Computed values

4H-SiC, lanthanum substitutional on silicon, 4H structure, k site of the Si sublattice, defect charge -1
functional: r2SCAN
minimum principal value of the onsite force-constant tensor Φ_ii of the lanthanum atom: 19.7 eV/Å²
on-site force constant of La along the intermediate principal axis: 19.7 eV/Å²
on-site spring constant k_max of lanthanum in the direction of greatest stiffness: 20.8 eV/Å²